DFT results

Formula, Symmetry, Theory, Remark, Result, experiment
Mn4P6ON12, I-43m, r2SCAN and HSE06, signs depend on the cell's orientation, piezoelectric strain coefficient (d14) 1.8 pC/N, -
BaGeAs2, I-42d, r2SCAN+rVV10 and r2SCAN, signs depend on the cell's orientation, piezoelectric strain coefficient (d14) 9.8 pC/N; piezoelectric strain coefficient (d36) 29.5 pC/N, -
InAlTe3, "Cc, no. 9", r2SCAN+rVV10 and r2SCAN, signs depend on the cell's orientation, piezoelectric strain coefficient (d11) 3.8 pC/N; piezoelectric strain coefficient (d12) -4.1 pC/N; piezoelectric strain coefficient (d13) 1.0 pC/N; piezoelectric strain coefficient (d15) 4.3 pC/N; piezoelectric strain coefficient (d24) -2.5 pC/N; piezoelectric strain coefficient (d26) -5.0 pC/N, -
GaSnIrS2, "Cm, no. 8", r²SCAN, signs depend on the cell's orientation, piezoelectric strain coefficient (d31) -0.1 pC/N; piezoelectric strain coefficient (d32) 1.2 pC/N; piezoelectric strain coefficient (d33) -1.8 pC/N; piezoelectric strain coefficient (d35) -0.8 pC/N, -
ordered Mg0.25Zn0.75O, "Cm, no. 8", r²SCAN, signs depend on the cell's orientation, piezoelectric strain coefficient (d11) -5.6 pC/N; piezoelectric strain coefficient (d12) 5.7 pC/N; piezoelectric strain coefficient (d13) -0.7 pC/N; piezoelectric strain coefficient (d15) -17.5 pC/N; piezoelectric strain coefficient (d24) 5.2 pC/N; piezoelectric strain coefficient (d26) 10.3 pC/N, -
GaZrMoO6, "P42nm, no. 102", r2SCAN+U and HSE06, signs depend on the cell's orientation, piezoelectric strain coefficient (d15) -29.1 pC/N; piezoelectric strain coefficient (d31) -1.1 pC/N; piezoelectric strain coefficient (d33) 3.3 pC/N, -
4H-silicon carbide, -, r²SCAN, signs depend on the cell's orientation, piezoelectric strain coefficient (d15) 0.1 pC/N; piezoelectric strain coefficient (d31) -0.1 pC/N; piezoelectric strain coefficient (d33) 0.2 pC/N, -
gallium(III) telluride (Ga2Te3), "I41md, no. 109", r2SCAN+rVV10 and r2SCAN, signs depend on the cell's orientation, piezoelectric strain coefficient (d15) -4.9 pC/N; piezoelectric strain coefficient (d31) -1.3 pC/N; piezoelectric strain coefficient (d33) 0.8 pC/N, -
Li2ZnGe, "F-43m, no. 216", r²SCAN, signs depend on the cell's orientation, piezoelectric strain coefficient (d14) -13.2 pC/N, -
LiMgAlH6, "P321, no. 150", r²SCAN, signs depend on the cell's orientation, piezoelectric strain coefficient (d11) -0.2 pC/N; piezoelectric strain coefficient (d14) -2.9 pC/N, -
CaAsP, "C2, no. 5", r²SCAN, signs depend on the cell's orientation, piezoelectric strain coefficient (d34) -1.1 pC/N; piezoelectric strain coefficient (d36) -4.8 pC/N, -
YSc3(BO3)4, R32, r²SCAN, signs depend on the cell's orientation, piezoelectric strain coefficient (d11) 7.3 pC/N; piezoelectric strain coefficient (d14) -18.6 pC/N, -
cadmium indium selenide (CdIn2Se4), "I-42m, no. 121", r2SCAN+rVV10 and r2SCAN, signs depend on the cell's orientation, piezoelectric strain coefficient (d14) -11.0 pC/N; piezoelectric strain coefficient (d36) -8.5 pC/N, -
ordered W0.75Mo0.25SeS, "P-6m2, no. 187", r2SCAN+rVV10 and r2SCAN, signs depend on the cell's orientation, piezoelectric strain coefficient (d22) -0.2 pC/N, -
ordered CuIn0.5Ga0.5TeSe, "C2, no. 5", r2SCAN+rVV10 and r2SCAN, signs depend on the cell's orientation, piezoelectric strain coefficient (d14) -0.9 pC/N; piezoelectric strain coefficient (d16) 0.3 pC/N; piezoelectric strain coefficient (d21) -0.1 pC/N; piezoelectric strain coefficient (d22) 0.6 pC/N; piezoelectric strain coefficient (d23) -0.6 pC/N; piezoelectric strain coefficient (d25) -0.6 pC/N, -
CdZn2S3, "Cc, no. 9", r²SCAN, signs depend on the cell's orientation, piezoelectric strain coefficient (d11) -2.3 pC/N; piezoelectric strain coefficient (d12) 2.4 pC/N; piezoelectric strain coefficient (d13) 0.0 pC/N; piezoelectric strain coefficient (d15) -2.5 pC/N; piezoelectric strain coefficient (d24) -2.7 pC/N; piezoelectric strain coefficient (d26) 4.6 pC/N, -
TiGeSe4, "Cmc21, no. 36", r2SCAN+rVV10 and r2SCAN, signs depend on the cell's orientation, piezoelectric strain coefficient (d15) 4.0 pC/N; piezoelectric strain coefficient (d24) 7.9 pC/N; piezoelectric strain coefficient (d31) -0.4 pC/N; piezoelectric strain coefficient (d32) 2.7 pC/N; piezoelectric strain coefficient (d33) 0.5 pC/N, -
Hf2Pd2InSb, "I-42d, no. 122", r²SCAN, signs depend on the cell's orientation, piezoelectric strain coefficient (d14) -1.7 pC/N; piezoelectric strain coefficient (d36) -1.5 pC/N, -
sodium chlorate (NaClO3), "P213, no. 198", r²SCAN, signs depend on the cell's orientation, piezoelectric strain coefficient (d14) -0.4 pC/N, "piezoelectric coefficient d14 2 pC/N (single crystal, 293 K)"
Ag3TaTe4, P-43m, r2SCAN+rVV10 and r2SCAN, signs depend on the cell's orientation, piezoelectric strain coefficient (d14) -13.0 pC/N, -
aluminum phosphate (AlPO4), "P21, no. 4", r²SCAN, signs depend on the cell's orientation, piezoelectric strain coefficient (d14) -5.2 pC/N; piezoelectric strain coefficient (d16) -1.3 pC/N; piezoelectric strain coefficient (d21) -2.4 pC/N; piezoelectric strain coefficient (d22) 2.4 pC/N; piezoelectric strain coefficient (d23) -1.0 pC/N; piezoelectric strain coefficient (d25) 1.4 pC/N, -
Dy3CuSnS7, "P63, no. 173", r²SCAN, signs depend on the cell's orientation, piezoelectric strain coefficient (d14) 2.5 pC/N; piezoelectric strain coefficient (d15) 5.6 pC/N; piezoelectric strain coefficient (d31) 5.9 pC/N; piezoelectric strain coefficient (d33) -17.6 pC/N, -
La13Gd3O24, "C2, no. 5", r2SCAN and HSE06, signs depend on the cell's orientation, piezoelectric strain coefficient (d14) 0.1 pC/N; piezoelectric strain coefficient (d16) -0.1 pC/N; piezoelectric strain coefficient (d21) -0.1 pC/N; piezoelectric strain coefficient (d22) 0.0 pC/N; piezoelectric strain coefficient (d23) -0.3 pC/N; piezoelectric strain coefficient (d25) 0.0 pC/N, -
FeIn(AsO4)2, "I-4m2, no. 119", r2SCAN+U and HSE06, signs depend on the cell's orientation, piezoelectric strain coefficient (d15) -7.5 pC/N; piezoelectric strain coefficient (d31) 1.6 pC/N, -